formula; space group; case; functional; magnetic moment [μB/atom]
PtPdNi2; R-3m, #166; ferromagnetic; r2SCAN; 0.5